DFT results

Crystal; System; Method; Remark; Result
α-cristobalite SiO2(101) with 4.9 single silanols per nm²; "etch step (*O)ZrF3 + H2O(g) → *OH + ZrF3(OH)(g) (H2O breaking the last Zr-O back bond; once the site has reacted with 2 HF; Zr in place of the reacting Si atom; the site also has a dative bond to *OH), 1.63 nm² cell"; HSE06-D3(BJ)//r²SCAN+rVV10 with a ωB97M-V cluster correction; not checked against measurements; "adsorption energy before reaction (negative if bound) -0.89 eV; reaction energy (from the separated reactants to the separated products) 1.56 eV; reaction energy (from the separated reactants to the adsorbed products, before desorption) -0.24 eV; desorption energy of the gaseous product 1.79 eV"
Ge(001)-(2×1) with all other surface sites capped by Cl; reaction NH3(g) → NH2* + H* (dissociative adsorption) at the two atoms of one dimer (bare Ge and bare Ge), 2.56 nm² supercell; HSE06-D3(BJ)//r²SCAN+rVV10; not checked against measurements; "adsorption energy before reaction (negative if bound) -1.84 eV; reaction energy (from the separated reactants to the product) -1.20 eV"
(0001)-oriented beta-Si3N4 with surface concentrations of 6.0 NH2/nm2 and 6.0 NH/nm2; "reaction Ga-N-H* + Ti(NMe2)4 → Ga-N-Ti(NMe2)3* + HNMe2 (next cycle's ligand exchange; following N-H* + GaMe3 → N-GaMe2* + CH4 and then N-GaMe2* + NH3 → N-GaMe(NH2)* + CH4 and then N-GaMe(NH2)* + NH3 → N-Ga(NH2)2* + CH4; the grafted Ga is bonded to one N and one NH2 of the surface), cell area 1.50 nm²"; HSE06-D3(BJ)//r²SCAN+rVV10; not checked against measurements; "adsorption energy before reaction (negative if bound) -0.89 eV; reaction energy (from the separated reactants to the separated products) -0.39 eV; reaction energy (from the separated reactants to the separated products, at the best site found) -0.72 eV; reaction energy (from the separated reactants to the adsorbed products, before desorption) -0.63 eV; desorption energy of the gaseous product 0.24 eV"
unpassivated clean GaN(10-10) surface; "reaction NH3(g) → NH2* + H* (dissociative adsorption; NH2 goes to the Ga atom and H to the N atom) at two top atoms that face each other across a trough (bare Ga and bare N), 1.32 nm² supercell"; RPBE//r²SCAN+rVV10; not checked against measurements; "adsorption energy before reaction (negative if bound) -1.04 eV; reaction energy (from the separated reactants to the product) -1.09 eV"
Si(100)-(2×1):Br with one Br per dimer atom; "etch step (*Si)2SiBr2 + H2O(g) → (*Si)SiBr2(OH) + *SiH (H2O breaking the Si-Si back bond; once the site has reacted with 1 Br2), cell area 1.18 nm²"; r²SCAN+rVV10; "not checked against measurements; includes the strain of a crowded layer; one ligand starts as a bridge to another atom"; "adsorption energy before reaction (negative if bound) -0.24 eV; reaction energy (from the separated reactants to the product, at the best site found) -1.60 eV"
bare monoclinic HfO2(-111); reaction BCl3 → BCl2* + Cl* (dissociative adsorption), cell area 1.31 nm²; rev-vdW-DF2//r²SCAN+rVV10; not checked against measurements; "adsorption energy before reaction (negative if bound) -2.63 eV; reaction energy (from the separated reactants to the product) -2.54 eV; reaction energy (from the separated reactants to the product, at the best site found) -2.59 eV"
AlN(0001) otherwise covered with H; "reaction B(C2H5)3(g) + NH2* → NH(B(C2H5)2)* + C2H6(g) (exchange with a surface group; the two bonds swap partners) at a surface Al atom, H on three top atoms in four, a neighbouring Al bears H, 1.00 nm² cell"; r²SCAN+rVV10; "not checked against measurements; includes a rearrangement of the surface; the surface rearranged as it relaxed"; adsorption energy before reaction (negative if bound) -0.86 eV